First-principles data

Formula & Space group & Case & Theory & Remark & Result \\
\hline
BaSb$_{2}$ & P2$_{1}$/m, #11 & 121Sb Mössbauer spectrum & r2SCAN+rVV10 & - & mean isomer shift against InSb -1.03 mm/s \\
Sc$_{6}$C$_{2}$S & P$\bar{3}$1m, #162 & - & DFT-r2SCAN & - & elastic constant (C11) 190 GPa; elastic constant (C12) 43.4 GPa; elastic constant (C13) 24.2 GPa; elastic constant (C33) 155 GPa; elastic constant (C44) 12.5 GPa; elastic constant (C15) 10.9 GPa \\
Rb$_{2}$LiLa(BO$_{3}$)$_{2}$ & P2$_{1}$/c, #14 & - & DFT-r2SCAN & - & calculated least direct gap 4.75 eV \\
NaCd$_{2}$AlSe$_{4}$ & I$\bar{4}$2m, #121 & - & r2SCAN+rVV10 & - & electron effective mass 0.18 electron masses \\
D03 Fe$_{3}$Al & - & - & DFT-r2SCAN & - & volume 12.1 Å³ per atom \\
CsNaTiF$_{6}$ & Pbcm, #57 & - & DFT-r2SCAN & - & formation energy -3.51 eV per atom \\
Mg$_{8}$IrZn$_{2}$ & Imm2, #44 & - & DFT-r2SCAN & - & plasma frequency 5.38 eV; rms Fermi velocity 7.89 ×10⁵ m/s; resistivity times mean free path 14.2 ×10⁻¹⁶ Ω m²; lowest plasma frequency 4.55 eV; highest plasma frequency 5.86 eV; resistivity times mean free path along best axis 11.8 ×10⁻¹⁶ Ω m² \\
Ca8PtIn2 & C2/m & - & DFT-r2SCAN & metallic, and in good metals electrons carry most of the heat & bulk over shear modulus 1.86; longitudinal sound speed 3.76 km/s; transverse sound speed 2.11 km/s; mean sound speed 2.34 km/s; Debye temperature 221 K; minimum lattice thermal conductivity 0.44 W/(m K) \\